LDA run on Li5ScN2Te in P4/mmm finished: cell length a = 4.081 Å, unit cell dimension c = 7.961 Å
PBEsol run on ReCoB in Pnma, (100) facet, 8.3 Å thick film finished: N(E) within ~0.2 eV of EF = 0.850 states/eV per atom
PET-OMAD-S+D3(BJ) (machine-learned potential) run on indium monosulfide in P6_3/mmc, sheet, 1 ML finished: cleaving energy = 0.5 J m-2
PBEsol+D3 run on monoclinic KO3Cl in P21/m, neutral Cl vacancy, 40-atom cell, from the pure elements (remark: doubtful: it includes the strain energy of another functional's geometry) finished: defect formation enthalpy ΔHf = 1.4 eV
revPBE run on KAgTe in P4/nmm, neutral V_Ag, pure-element reservoirs, 24-atom supercell (remark: doubtful: it includes the strain energy of another functional's geometry) finished: defect formation enthalpy ΔHf = 0.4 eV
PBE+D3(BJ) run on LaYTe6 in Amm2, sheet, 2 layers finished: electron work function = 4.8 eV
PBEsol run on Ir4Cd in R-3m, (10-11) facet, 9.5 Å thick film finished: N(E) within ~0.2 eV of EF = 1.115 states/eV per atom
PBE run on TaNb2N3 in Pmn2_1, S_N (next to 5 Nb and 1 Ta), dopant: S, 8.33% finished: N(E) within ~0.4 eV of EF = 0.122 states/eV per atom
PBE+D3(BJ) run on aluminium chloride in C2/m, sheet, 1 ML finished: cleaving energy = 0.2 J m-2
LDA run on AuCuAl4 in Cmme, (110) facet, 4.4 Å thick film (remark: doubtful: it includes the strain energy of another functional's geometry) finished: surface energy σ = 1.2 J m-2
LDA run on ScGeBiTe4, sheet (remark: doubtful) finished: IP = 6.0 eV
PBEsol run on NaLiAsPN4 in I-4, C_N, 1 in every 16 substituted finished: cell length a = 4.947 Å, unit cell dimension c = 7.211 Å, average nearest-neighbor distance at the 2-coordinate dopant site = 1.812 Å, volumetric strain based on volume per atom = 1.273 %
PBE run on NbFeZn2 in P4/mmm, (110) facet, 3.9 Å thick film finished: net magnetization = 0.6 Bohr magnetons per atom
SevenNet-l3i5 (machine-learned potential) run on TaWS4, sheet (remark: doubtful: the cell and its end members may not have kept one structure) finished: ΔE_mix vs. isostructural 2D TaS2 and 2D WS2 = 16.30 meV atom⁻¹
r2SCAN+D3(BJ) run on NaMgAs in P4/nmm finished: computed largest eigenvalue gap in the neighborhood of the Fermi level = 1.698 eV, computed E_gap (HOMO-LUMO) = 1.698 eV
WC run on ordered ZnS0.5Se0.5 in R3m finished: computed band gap Eg = 1.2 eV
PBEsol run on Ta2W3Ge2Si8 in Fmm2 finished: N(E) within ~0.4 eV of EF = 0.255 states/eV per atom
MACE-MPA-0 (machine-learned potential) run on scandium tantalate in C2/m, (001) facet, 13.0 Å thick film finished: surface energy σ = 0.6 J m-2
PBEsol run on ilmenite magnesium metastannate, (11-20) facet, 7.9 Å thick film finished: IP = 6.8 eV
PBE run on Cd2SSe in R3m, (11-20) surface, 8.6 Å film finished: conduction band minimum below the vacuum level = 4.4 eV
PBEsol run on Ti2VC3 in Immm, (001) facet, 9.0 Å thick film finished: average nearest-neighbor distance = 2.046 Å, slab thickness between the outermost nuclei = 7.345 Å, shortest interatomic distance = 2.002 Å
RPBE run on YNi2Si2 in I4/mmm, neutral V_Y, pure-element reservoirs, 25-atom supercell (remark: doubtful: it includes the strain energy of another functional's geometry) finished: defect formation enthalpy ΔHf = 4.6 eV
PBE run on hcp copper, (0001) facet, 10.3 Å thick film (remark: doubtful: it includes the strain energy of another functional's geometry) finished: surface energy σ = 1.3 J m-2; vs lab value: Cu (Fm-3m): mean surface energy = 1.725 J/m² (crystal-vapour)
LAK run on ordered In0.8Ga0.2As0.4Sb0.6 in R3m (remark: doubtful: it includes the strain energy of another functional's geometry) finished: formation enthalpy = -0.3 eV atom⁻¹
TPSS run on Mg16In2Al3Sn3 in P1, dopants far apart finished: N(E) within ~0.4 eV of EF = 0.411 states/eV per atom
r2SCAN run on Co2Cu in I4/mmm, (100) surface, 6.4 Å film finished: net magnetization = 1.3 Bohr magnetons per atom
PET-OMat-S+D3(BJ) (machine-learned potential) run on ZrPI in P3m1 finished: Hill shear modulus = 19.09 GPa, aggregate Young's modulus Y (VRH) = 46.69 GPa, C11 = 80.73 GPa, C12 = 15.40 GPa, C13 = 11.94 GPa, C33 = 34.26 GPa
MACE-MPA-0 (machine-learned potential) run on Co3Pt2Cu3 in P4mm finished: formation enthalpy = -0.1 eV atom⁻¹
PBE run on CdHgSeTe in P3m1, (11-20) surface, 9.1 Å film finished: surface energy σ = 0.1 J m-2
PBEsol run on TiVO4 in P-42_1m, (100) facet, 6.8 Å thick film finished: average nearest-neighbor distance = 1.819 Å, slab thickness between the outermost nuclei = 6.453 Å, shortest interatomic distance = 1.740 Å
PET-OMat-S (machine-learned potential) run on PrCoMnSi2 in I-4m2 finished: volume = 16 Å³ per atom
PBEsol run on europium hexaboride in Pm-3m, Na_Eu, 1 in every 4 substituted finished: substitutional energy = 2.9 eV